[HSE] NaBrO3 (P213): calculated E_gap = 6.35 eV [experiment: optical gap = 4.85 eV (single crystal, fundamental absorption, indirect transitions, optical absorption)]
[r²SCAN] RuRhZnSi (F-43m): calculated E_gap = 0.00 eV
[HSE] Cu6ScO8I (Fm-3m, #225): calculated E_gap = 0.00 eV
[HSE] PdCrTe4 (C2/m): calculated E_gap = 0.00 eV
[r²SCAN] ScRu2IrC (P4/mmm, #123): calculated E_gap = 0.00 eV
[HSE] Zn2SnSb3 (Cc, #9): calculated E_gap = 0.00 eV
[HSE] diuranium oxide phosphate (Cmce, #64): calculated E_gap = 3.55 eV
[r²SCAN] Hf6AuSn2 (P-62m): calculated E_gap = 0.00 eV
[r²SCAN] V5Cr4Ru (P4/mmm, #123): calculated E_gap = 0.00 eV
[r²SCAN] CoFeAlS4 (P4122, #91): calculated E_gap = 0.45 eV
[GW (G0W0@r2SCAN)] Ba(N3)2 (P21/m): calculated E_gap = 6.90 eV
[HSE] Ca3Ir2Ge3 (Cmcm, #63): calculated E_gap = 0.00 eV
[HSE] BaZn2P2 (P-3m1, #164): calculated E_gap = 1.21 eV
[HSE] NaSr2MnH6 (Fm-3m, #225): calculated E_gap = 3.07 eV
[HSE] Na4SrSi2Te6 (C2, #5): calculated E_gap = 2.66 eV
[r²SCAN] Sr5Ga5Sn (P-6m2, #187): calculated E_gap = 0.00 eV
[HSE] Cm2TeS2 (P-3m1, #164): calculated E_gap = 2.41 eV
[HSE] RbLu(NH2)4 (C2/c, #15): calculated E_gap = 3.97 eV
[r²SCAN] CoSnSb (F-43m, #216): calculated E_gap = 0.00 eV
[r²SCAN] Y3IrCu2Al3 (P-62m, #189): calculated E_gap = 0.00 eV
[HSE] Ba2BiSbS5 (Cmc21, #36): calculated E_gap = 0.65 eV
[HSE] half-Heusler ZrPtSn: calculated E_gap = 1.30 eV
[HSE] Tl3ZrF7 (R3m, #160): calculated E_gap = 4.32 eV
[HSE] Cr4Mn2Ga3N3 (C2/c): calculated E_gap = 0.00 eV
[HSE] Tl2NiNp3O12 (C2/m, #12): calculated E_gap = 2.50 eV
[HSE] CaZn2F6 (P-31m, #162): calculated E_gap = 7.25 eV
[r²SCAN] Mn2Ga9 (P21/c, #14): calculated E_gap = 0.00 eV
[HSE] Nb2PdS6 (C2/m, #12): calculated E_gap = 0.00 eV
[HSE] Ag2CuSb (P4/mmm, #123): calculated E_gap = 0.00 eV
[HSE] BaMg30NiO32 (P4/mmm, #123): calculated E_gap = 4.72 eV
[HSE] Ca2Pd5Au4 (Fmmm): calculated E_gap = 0.00 eV
[r²SCAN] LiPd4HgP (P4/mmm): calculated E_gap = 0.00 eV